Computed values

Compound, Space group, Case, Functional, Remark, Result
AgCrS2, R3m, -2% uniaxial strain along [0001], PET-OMat-S (machine-learned potential), -, E(ε) − E(0) 2.735 meV per atom; uniaxial stress σ (positive in tension) -2.358 GPa
PdAuAgIn, F-43m, (111) in-plane biaxial strain of +0.75%, MACE-MPA-0 (machine-learned potential), -, E(ε) − E(0) 1.125 meV per atom; direction-averaged in-plane stress σip (positive for tension) 1.320 GPa
Li4AgF5, R-3m, (0001) in-plane biaxial strain of +1%, DFT-PBE, -, E(ε) − E(0) 0.733 meV per atom; direction-averaged in-plane stress σip (positive for tension) 1.421 GPa
InGa4AlP6, Cm, (100) in-plane biaxial strain of +1%, GFN1-xTB (tight binding), -, E(ε) − E(0) 1.938 meV per atom; direction-averaged in-plane stress σip (positive for tension) 1.359 GPa
MoSi7C8, R3m, under uniaxial strain of -0.5% in the [0001] direction, MACE-MPA-0 (machine-learned potential), -, E(ε) − E(0) 0.360 meV per atom; uniaxial stress σ (positive in tension) -2.137 GPa
SnSi4C, P3m1, -1.6% biaxial strain in the (0001) plane, DFT-r2SCAN, doubtful, E(ε) − E(0) 4.760 meV per atom
Sn3Ge3N8, P-6, (0001) in-plane biaxial strain of +1%, PET-MAD-S 1.6 (machine-learned potential), -, E(ε) − E(0) 2.290 meV per atom; direction-averaged in-plane stress σip (positive for tension) 2.569 GPa
CoAgAl, P3m1, (0001) in-plane biaxial strain of +1.6%, CHGNet 0.3.0 (machine-learned potential), -, E(ε) − E(0) 5.058 meV per atom; direction-averaged in-plane stress σip (positive for tension) 3.513 GPa
Ag6STeI2, C2, under uniaxial strain of -1.5% in the [001] direction, PET-OMAD-S (machine-learned potential), -, E(ε) − E(0) 0.302 meV per atom; uniaxial stress σ (positive in tension) -0.269 GPa
PdSe, P42/m, -1.5% biaxial strain in the (001) plane, PET-OMAD-S (machine-learned potential), -, E(ε) − E(0) 3.779 meV per atom; direction-averaged in-plane stress σip (positive for tension) -2.106 GPa
FeCo3Ni, Cm, (001) in-plane biaxial strain of -0.75%, PET-OMat-S (machine-learned potential), -, E(ε) − E(0) 1.064 meV per atom; direction-averaged in-plane stress σip (positive for tension) -2.106 GPa
Sc3YIn2Ga3N9, P31m, "uniaxially strained by -3% along [1-100], zero transverse strain", DFT-PBEsol, -, E(ε) − E(0) 12.60 meV per atom; uniaxial stress σ (positive in tension) -12.16 GPa
CdZn2HgSe2Te2, Cmm2, shear strain of +4.5% between the [010] and [100] directions, MACE-MPA-0 (machine-learned potential), -, E(ε) − E(0) 1.811 meV per atom; shear stress component 0.430 GPa
AuCuSn2, P-3m1, +1% biaxial strain in the (0001) plane, MACE-MPA-0 (machine-learned potential), -, E(ε) − E(0) 1.446 meV per atom; direction-averaged in-plane stress σip (positive for tension) 1.062 GPa
WMo3S3Se5, P3m1, (0001) in-plane biaxial strain of +3%, PET-MAD-S 1.6+D3(BJ) (machine-learned potential), -, E(ε) − E(0) 23.45 meV per atom; direction-averaged in-plane stress σip (positive for tension) 6.106 GPa
LiCuTi4S8, F-43m, under uniaxial strain of -1% in the [111] direction, DFT-PBE, -, E(ε) − E(0) 0.503 meV per atom; uniaxial stress σ (positive in tension) -0.896 GPa
MnCoSb2As2, Pm, shear strain of +1.8% between the [010] and [001] directions, MACE-MPA-0 (machine-learned potential), -, E(ε) − E(0) 0.909 meV per atom; shear stress component 0.876 GPa
Li2BaTa2O7, I4/mmm, under uniaxial strain of +0.75% in the [110] direction, DFT-r2SCAN, -, E(ε) − E(0) 0.502 meV per atom; uniaxial stress σ (positive in tension) 1.927 GPa
MgZnAl4O8, Cm, (001) in-plane biaxial strain of -0.75%, SevenNet-l3i5 (machine-learned potential), -, E(ε) − E(0) 0.879 meV per atom; direction-averaged in-plane stress σip (positive for tension) -1.874 GPa
ScSi2TaO8, I-4m2, (110) in-plane biaxial strain of -0.75%, MACE-MPA-0 (machine-learned potential), -, E(ε) − E(0) 1.282 meV per atom; direction-averaged in-plane stress σip (positive for tension) -2.561 GPa
Mg3MnO4, Pm-3m, (001) in-plane biaxial strain of +1%, rigid-ion Morse (force field), -, E(ε) − E(0) 1.794 meV per atom; direction-averaged in-plane stress σip (positive for tension) 2.839 GPa
Ga2AlP2As, P3m1, under uniaxial strain of -2% in the [1-100] direction, DFT-PBEsol, -, E(ε) − E(0) 3.371 meV per atom; uniaxial stress σ (positive in tension) -2.499 GPa
Ag2Al3, P-3m1, under uniaxial strain of -4.5% in the [0001] direction, EAM (force field), -, E(ε) − E(0) 11.99 meV per atom; uniaxial stress σ (positive in tension) -4.639 GPa
FeCoSi, P-3m1, "+2.4% equibiaxial strain in (0001), other strain components zero", PET-OMat-S (machine-learned potential), -, E(ε) − E(0) 17.82 meV per atom; direction-averaged in-plane stress σip (positive for tension) 10.30 GPa
Ru4Ge3Sn, R3, (0001) in-plane biaxial strain of +0.8%, DFT-PBEsol, -, E(ε) − E(0) 1.805 meV per atom; direction-averaged in-plane stress σip (positive for tension) 2.775 GPa
Zn3S2Te, P3m1, (0001) in-plane biaxial strain of +1%, Stillinger-Weber (force field), -, E(ε) − E(0) 2.931 meV per atom; direction-averaged in-plane stress σip (positive for tension) 2.018 GPa
Ti3NbCo12, Cmmm, (010) in-plane biaxial strain of -1.5%, PET-OMat-S (machine-learned potential), -, E(ε) − E(0) 6.373 meV per atom; direction-averaged in-plane stress σip (positive for tension) -5.943 GPa
CaF2-type nickel disilicide, -, under uniaxial strain of -1% in the [111] direction, GFN1-xTB (tight binding), -, E(ε) − E(0) 0.122 meV per atom; uniaxial stress σ (positive in tension) -0.466 GPa
Al5GaN6, P31m, under uniaxial strain of -3% in the [0001] direction, DFT-PBEsol, -, E(ε) − E(0) 9.468 meV per atom; uniaxial stress σ (positive in tension) -9.079 GPa
14H-SiC, P3m1, "+1.6% biaxial strain in the (0001) plane, other dimensions held", DFT-PBEsol, doubtful, E(ε) − E(0) 8.826 meV per atom
Cd4Hg2SSe5, P3m1, under uniaxial strain of -1% in the [0001] direction, DFT (LDA), -, E(ε) − E(0) 0.568 meV per atom; uniaxial stress σ (positive in tension) -0.632 GPa
Pb2ZrSnO6, Pmm2, "+3.6% biaxial strain in the (010) plane, other dimensions held", DFT-PBEsol, doubtful, E(ε) − E(0) 29.90 meV per atom